Calculated properties

crystal & symmetry & system & method & remark & result \\
\hline
corundum (aluminium oxide) & - & Zn–Si complex (ZnAl–SiAl), charge -1, spin 1/2, about C1 symmetry, nucleus: Al with 6 O at 1.84 to 1.97 Å, 3.37 Å from the atom with the most spin & r2SCAN on HSE06 geometries & this charge is never the stable one & ²⁷Al nuclear quadrupole coupling constant (NQCC) 2.50 MHz; N↑ − N↓ in the atom's Voronoi cell 0.005 electrons \\
α-cristobalite SiO2(101) with 4.9 single silanols per nm² & - & band of the Si-O stretch of O bonded to Hf and Si (mixed with the Hf-O stretch of O bonded to Hf and Si; one mode per cell) at the reacting site before the step O-HfCl3* + HCOOH → O-HfCl2(O2CH)* + HCl (earlier: HfCl4 binds at O-H and loses Cl as HCl), 1.6 nm² cell & PBEsol & such values missed their lab check in r2SCAN+rVV10 & ω$_{harm}$ 1010 cm^-1 \\
Hf$_{0.5}$Zr$_{0.5}$O$_{2}$ (orthorhombic, Pca21, polar) with 1.56% of the anions replaced by S & - & zero stress, one Hf$_{16}$Zr$_{16}$O$_{63}$S special quasirandom structure (SQS) & PBEsol & not checked against measurements & average high-frequency dielectric constant ε$_{∞}$ 5.45 \\
Y diffusion along the coincident-site Rh(111)/SiO$_{2}$(0001) heterointerface (O-terminated α-quartz SiO$_{2}$) & - & 13:4 lattice match, 13.9° rotation, strains of -1.5% and -1.5% in SiO$_{2}$ & PBEsol & the same calculation in r2SCAN missed its lab check; an idealized interface; metastable, as the host can rebuild around the defect; the defect probably lies lower away from the interface & activation energy difference relative to bulk diffusion, along the easiest direction 0.27 eV; activation energy in the easiest direction minus the bulk value, plus the segregation energy -4.66 eV \\
wurtzite AlN doped with O (6.25% of anion sites), charge-compensated by cation vacancies (2.08% of cation sites) & - & (0001) film at -1% biaxial strain, Al47N45O3 cell, uniform polarization reversal through the layered hexagonal structure & LDA & - & half the switched polarization along c 136.8 μC cm⁻² \\
F_O-doped Zn$_{2}$SnO$_{4}$ (P$_{4122}$) at 1.56% O-site occupancy, 7.7×10²⁰ cm⁻³ & - & neutral charge state, periodic dopant images, 3 Zn and 1 Sn nearest neighbours, cell held at the pristine r2SCAN lattice, site symmetry 1, SOC neglected & TASK on r2SCAN geometries & not checked against measurements; another form is close in energy, and other methods may prefer it & electron Fermi energy (E$_{F}$ − E$_{c}$) from the unperturbed host band structure at the same carrier concentration 0.888 eV; Fermi-level DOS of the undoped crystal in the rigid-band approximation (RBA) at the same electron density n 1.6e+21 per eV per cm³ \\
Si (elemental silicon) & - & N–Sn complex (N$_{\mathrm{i}}$–Sn$_{\mathrm{Si}}$), total magnetization (μB): 0 for q = +1, 1 for q = 0 & r2SCAN + one-dimensional multiphonon theory with HSE06 coupling & other routes probably dominate; such values missed their lab check badly, and real capture can be far faster & direct MPE hole capture cross section at 300 K (initial charge 0) 1.4e-17 cm² \\
amorphous oxide with a metal composition of In:Ga:Zn = 2:3:1 & - & O atom (of a hydroxyl; neighbours In at 2.29 Å (which has 6 O), In at 2.38 Å (5 O), In at 2.41 Å (6 O); H at 0.983 Å; 0.98 Å from the defect) at interstitial H (charge -1; as a hydroxyl; nearest metals Ga at 2.3 Å, In at 2.8 Å, In at 2.8 Å, In at 2.9 Å and Ga at 2.9 Å) & r2SCAN ΔSCF & a learned potential made the glass; metals trap two of the electrons, and in HSE06 such forms are almost never as stable as charge +1; includes a lasting rearrangement of the glass; without the cell's charged background, about 0.2 eV higher per unit of positive charge & ΔBE(O 1s) relative to the O mean in the defect-free film 0.73 eV \\
SiH$_{2}$I$_{2}$(ads) → SiHI$_{2}$(ads) + H(ads) on Ni-terminated δ-Ni$_{2}$Si(100) (axes b < a < c), Cl-precovered at 5.7 nm⁻² & - & A = 1.05 nm² & r2SCAN+rVV10//rev-vdW-DF2 & not checked against measurements; an adsorbed state may be short-lived; it may split as it lands & ΔE$_{rxn}$ (species adsorbed separately) -0.79 eV \\
Ce-doped Zn$_{2}$SnO$_{4}$ (P$_{4122}$), 12.5% Ce_Zn, 3.1×10²¹ cm⁻³ & - & uncharged dopants in a regular array, each next to 4 oxygen atoms, r2SCAN lattice as before doping, SOC ignored & r2SCAN & the same calculation in HSE06 missed its lab check & calculated ΔE$_{g}$ (undoped host, same electron density, jellium background) -0.042 eV; optical gap widening in a charged cell of the undoped host with as many extra electrons and a uniform positive background 1.892 eV; electron effective mass from the plasma frequency (undoped host in jellium, same n) 0.585 m0; unscreened plasma energy ħω_p of the undoped host at the same electron density in jellium 2.70 eV \\
WHCl$_{4}$ + Cl⁻ channel of DEA to gaseous WHCl$_{5}$ & - & - & CCSD(T)//ωB97X-D3(BJ) & not checked against measurements & thermodynamic threshold (T = 0 K) -1.35 eV \\
adsorbate-free c(4×4)β AlAs(001) & - & reaction AsH2C(CH3)3(g) → AsHC(CH3)3* + H* (dissociative adsorption) at the two atoms of one dimer (bare As and bare As), site: central dimer of a block, cell area: 1.28 nm² & r2SCAN+rVV10 & - & ZPE shift of the forward reaction barrier, from the adsorbed state -0.07 eV; difference in zero-point energy between the transition state and the separated reactants -0.07 eV; change in zero-point energy on adsorption, before reaction 0.00 eV \\
hydroxylated m-HfO$_{2}$($\bar{1}$11) (2.3 terminal OH and 2.3 μ-OH per nm²) & - & band of the O-H stretch of hydrogen-bonded OH bonded to Ga and Hf (one mode per cell) at the reacting site after the step O-H* + GaEt3 → O-GaEt2* + C2H6, simulation cell of 1.3 nm² & PBEsol & not checked against measurements; the product may have lower forms; rough, from few k-points & IR band intensity per simulation cell (sum over both field directions parallel to the surface) 120 km/mol \\
thermal ALD of Mo5Si3 on Si-terminated Mo5Si3(110) from Mo(N(CH3)2)4, then SiH3N(CH3)2 & - & doses: 10 Pa for 2 s then 100 Pa for 10 s, with 5 s purges & a mean-field microkinetic model on rev-vdW-DF2 (worse than guessing on published processes) & this model missed its lab check; growth from the precursor alone may be false; the model has no sink for the precursor's carbon, so any that stays limits growth; saturation is unsure, as dense layers rebuild the surface; no growth of Mo5Si3, with solid C favoured; that may be false, as this functional puts deposition too far uphill & net growth per cycle (GPC) of Mo at 100 °C 0.00 atoms/nm²; net growth per cycle (GPC) of Si at 100 °C 0.00 atoms/nm² \\
Si$_{2}$CN$_{4}$ (silicon carbodiimide nitride) & #41 & B on the Si site (BSi) & HSE06 & the host's gap may be too narrow; not checked against measurements & transition level ε(-/0) measured from the VBM 1.11 eV \\
a bilayer of α-In2Se3-type In2S3 (fourfold side up) on α-In2Se3-type In2S3 (fourfold side down) midway between AbBcA BaCcB and AbBcA CbAaC stacking & - & at +4% biaxial strain, sites lettered from the bottom, anions in capitals & r2SCAN+rVV10 & not checked against measurements & total energy minus that of the AbBcA BaCcB-stacked structure 30.05 meV per unit cell; interlayer separation measured between the facing planes of atoms 3.051 Å \\
an O vacancy near the interface of SiO2 on the polar faces of 4H-SiC (model 3) & - & 3.8 Å into the amorphous SiO2 from interface 1, the Si face, (0001), of 4H-SiC against SiO2, at a site bonded to 2 Si, Fermi level at the VBM of 4H-SiC, against O2 molecules & HISS & one site in one model; includes a wider rearrangement of the stack; the carrier is trapped on other atoms nearby; its rebonding leaves an atom further out short of a bond; not checked against measurements & defect formation energy in charge state +1 5.01 eV \\
BN (boron nitride) & #216 & Sc on the B site (ScB), in the q = 0 charge state & r2SCAN & - & avg. Bader charge (4 N sites, 1.9 Å from defect center) -2.11 e; avg. Bader charge (11 B sites, 2.6 Å from defect center) 2.19 e; avg. Bader charge (4 N sites, 3.0 Å from defect center) -2.19 e; q$_{Bader}$(B) for one atom 5.1 Å from the defect center 2.20 e \\
amorphous In-Zn oxide (In:Zn = 1:3) & - & Zn atom (neighbours O at 2.01, 2.04, 2.05 and 2.13 Å; H at 1.76 Å; nearest metal Zn at 2.78 Å; 1.76 Å from the defect) at an O vacancy holding one H (charge +1; as H on metal; the missing O was bonded to 1 In and 3 Zn; nearest metals Zn at 1.8 Å, Zn at 2.0 Å, In at 2.4 Å, Zn at 2.5 Å and Zn at 3.0 Å) & r2SCAN & not checked against measurements; a learned potential made the glass; without the cell's charged background, about 0.2 eV higher per unit of positive charge; with the core hole its sign may differ & initial-state contribution to the Zn 1s binding energy shift from the average over Zn atoms in the defect-free film 0.41 eV; initial-state ΔBE(Zn 1s) vs. the same atom without the defect 0.82 eV \\
the reactant complex of the gas-phase abstraction Ti(CH3)Cl3 + O → Ti(CH2)Cl3 + OH & - & triplet & ωB97M-V//ωB97X-D3(BJ) & not checked against measurements & enthalpy change from the free reactants at 298 K -120.0 kJ mol⁻¹ \\
monoclinic (P21/c) HfO2 with Sc on 3.12% of the cation sites and V on 3.12% of the cation sites & - & stress-free, one quasi-random Hf30ScVO64 cell & HSE06 & not checked against measurements & calculated E$_{g}$ (counting any defect levels) 3.27 eV \\
O vacancy near the SiO$_{2}$/Si$_{0.75}$Ge$_{0.25}$(001) interface, with Si$_{0.75}$Ge$_{0.25}$ strained to Si & - & 5.7 Å into the amorphous SiO2 from interface 1, total charge 0, reaction: Si-Si + NH3 → Si-NH2 + H-Si & HSE06 + transition-state theory with a kT/h prefactor & one path at one site in one model; an end point may not be fully relaxed; may include a change elsewhere in the stack; the path dips below its start; not checked against measurements & log10(k$_{f}$/s⁻¹) with zero-point energy correction at 125 °C -0.5; log10(k$_{f}$/s⁻¹) with zero-point energy correction at 400 °C 5.2 \\
A-lanthanum(III) oxide & - & C on the O site (CO), spin magnetic moments of 0 and 1 μB in charge states +4 and +3, respectively, metastable in charge state +4 & HISS & one charge is never the lowest (negative U); the host also self-traps holes; such values missed their lab check & emission linewidth at 0 K for hole capture by the +3 charge state 0.53 eV \\
hydroxylated bixbyite In2O3(111), with 3.4 bridging OH per nm² & - & reaction O-InMe2* + O3 → O-InMe(OOOMe)* (oxidant's insertion; following O-H* + InMe3 → O-InMe2* + CH4; the grafted In is bonded to one O and one OH of the surface), 1.78 nm² cell & RPBE//r2SCAN+rVV10 & not checked against measurements; the surface has already gained unpaired spins & pre-reaction adsorption energy, negative when bound -0.15 eV \\
CN/IrSi(011) (b < a < c setting, Si-terminated) with 15.3 Si/nm² preadsorbed & - & A = 1.57 nm² & rev-vdW-DF2 & the layer is metastable & nearest-neighbour C_ads–Si_surf distance 1.85 Å; C-N bond length of the adsorbed species 1.17 Å \\
H interstitial in an amorphous In-Mg mixed oxide (In:Mg = 5:1 by moles of metal) & - & independent structural model 4 with 145 atoms & HSE06 (relaxed in HSE06) + transition-state theory with r2SCAN prefactors & a learned potential made the glass; the activation energy is too high, to judge by measurements on In-Ga-Zn oxides & log D (base 10, D in cm²/s) for the +1 charge state at 100 °C -13.9; log D (base 10, D in cm²/s) for the +1 charge state at 200 °C -11.3; log D (base 10, D in cm²/s) for the +1 charge state at 300 °C -9.6; log D (base 10, D in cm²/s) for the +1 charge state at 400 °C -8.4 \\
gas-phase dissociation LaCl2(OEt) → LaCl2 + OEt & - & - & CCSD(T)//ωB97X-D3(BJ) & not checked against measurements; a structure keeps a stray imaginary mode & bond dissociation energy D_0 5.08 eV \\
GaN (gallium mononitride) & - & Sn–Ca complex (SnGa–CaGa), charge +1, spin 1/2, about C1 symmetry, nucleus: Ga with 4 N at 1.93 to 1.95 Å, 4.65 Å from the atom with the most spin & PBEsol on HSE06 geometries & the isotropic part lacks core polarization & gallium-69 contact hyperfine constant -12.4 MHz; b(⁶⁹Ga) (axial hf term, A∥ = a + 2b) 3.00 MHz \\
bare Cu(111) & - & reaction SiH3* → SiH2* + H* (further dissociation; following SiH4 → SiH3* + H*; the grafted Si is bonded to three Cu of the surface), 0.88 nm² cell & transition-state theory on RPBE//r2SCAN+rVV10 & not checked against measurements & base-10 logarithm of the barrier-crossing rate constant in s⁻¹ at 100 °C 6.7; base-10 logarithm of the barrier-crossing rate constant in s⁻¹ at 200 °C 7.9; base-10 logarithm of the barrier-crossing rate constant in s⁻¹ at 300 °C 8.7; base-10 logarithm of the barrier-crossing rate constant in s⁻¹ at 400 °C 9.3 \\
protonolysis reaction Hf(CH$_{3}$O)Cl$_{3}$(g) + CH$_{3}$OH(g) → Hf(CH$_{3}$O)$_{2}$Cl$_{2}$(g) + HCl(g) & - & - & ωB97X-D3(BJ) & - & reaction entropy change ΔS at 298 K and a pressure of 1 bar -10.9 J/(mol K); ΔZPVE from reactants to products -11.1 kJ mol⁻¹ \\
InP (indium monophosphide) & - & vacancy–Sn complex (VP–SnIn), charge +1, spin 1/2, about Cs symmetry, nucleus: In with 3 P at 2.55 to 2.58 Å, with the most spin, mean of 2 alike & PBEsol on HSE06 geometries & this charge is never the stable one; the isotropic part lacks core polarization & isotropic part of the ¹¹⁵In hyperfine interaction 725 MHz; ¹¹⁵In dipolar hyperfine coupling T (A∥ = A$_{iso}$ + 2T) 40.9 MHz \\
tetragonal BaTiO3 & P4mm & Mn on Ba's site, in the growth that favours it most, with chemical potentials relative to the elements of -1.56 eV for Mn and -4.28 eV for Ba & r2SCAN with HSE06 band edges & the perfect host is probably unstable at 0 K; not checked against measurements & energy of formation for net charge +1 with the electron chemical potential at the VBM -1.27 eV; formation energy with the Fermi level at midgap 0.39 eV \\